First-principles data

crystal  space group  case  functional  remark  result
CuMnPt3  Cmcm, orthorhombic  (110) surface, 7.6-Å-thick slab  HSE12s  not the ground state  density of states within about 0.2 eV of the Fermi level 0.318 states/eV per atom; spin polarisation near the Fermi level 4.73 %; largest spin moment on one atom 4.603 μB
Ti2MoFe  P4/mmm  (110) surface, 4.3 Å film  HISS  -  density of states within about 0.2 eV of the Fermi level 0.957 states/eV per atom
V4Ru3Co  P4/mmm  (110) surface, 10.5 Å film  optPBE-vdW  -  density of states within about 0.2 eV of the Fermi level 1.212 states/eV per atom; spin polarisation near the Fermi level 13.97 %; largest spin moment on one atom 1.253 μB
IrMgZn2  I4/mmm, tetragonal  -  MS-PBEl  -  density of states within about 0.2 eV of the Fermi level 0.342 states/eV per atom; mean Fermi velocity 7.157 10⁵ m/s
SSeTe2Zr2  Pm, monoclinic  2D sheet, 4-layer-thick film  N12  -  density of states within about 0.2 eV of the Fermi level 0.194 states/eV per atom
C5Ti6  -  (110) slab, thickness: approx. 9 Å  DFT (LDA)  -  density of states within about 0.2 eV of the Fermi level 0.422 states/eV per atom
Ag2InY3  P4/mmm, tetragonal  -  r2SCAN+SOC  -  density of states within about 0.2 eV of the Fermi level 0.640 states/eV per atom
AuNi3Sb8  R-3, rhombohedral  (0001) surface, 10.9-Å-thick slab  DFT (r2SCAN)  -  density of states within about 0.2 eV of the Fermi level 0.570 states/eV per atom
CaGeZn  P6_3/mmc, hexagonal  -  DFT (PBEsol)  -  density of states within about 0.2 eV of the Fermi level 0.206 states/eV per atom
CoNi3Pt  R3m, rhombohedral  (11-20) surface, 6.4-Å-thick slab  hybrid DFT (HSE06)  -  density of states within about 0.2 eV of the Fermi level 0.213 states/eV per atom; spin polarisation near the Fermi level 21.44 %; largest spin moment on one atom 2.221 μB
AgIn2SnSr  I4mm, tetragonal  (100) surface, 6.9-Å-thick slab  DFT (PBEsol)  -  density of states within about 0.2 eV of the Fermi level 0.439 states/eV per atom
GdMn2Si2  I4/mmm  (100) surface, 5.8 Å film  hybrid DFT (HSE06)  -  density of states within about 0.2 eV of the Fermi level 0.403 states/eV per atom; spin polarisation near the Fermi level 28.39 %; largest spin moment on one atom 7.223 μB
Sr2PdIn2  C2/m  (010) surface, 8.8 Å film  DFT (PBEsol)  -  density of states within about 0.2 eV of the Fermi level 0.703 states/eV per atom
N2ScZr  P4/mmm, tetragonal  (110) surface, 9.0-Å-thick slab  r2SCAN+SOC  -  density of states within about 0.2 eV of the Fermi level 0.182 states/eV per atom
AlZn  P4/nmm, tetragonal  (100) surface, 9.8-Å-thick slab  DFT (r2SCAN)  doubtful  density of states within about 0.2 eV of the Fermi level 0.284 states/eV per atom
Ga3Pd2RhSc3  P-62m, hexagonal  (10-10) surface, 12.6-Å-thick slab  BEEF-vdW  -  density of states within about 0.2 eV of the Fermi level 0.667 states/eV per atom